Simulation summary

We ran DD-RSH-CAM on Si_i in MgZn7Se8 (magnesium zinc selenide) (F-43m, no. 216) (chemically ordered alloy) (remark: the guest may have taken a host atom's site) and found that its shortest Si–Se bond length, q = +4 is 2.27 angstrom.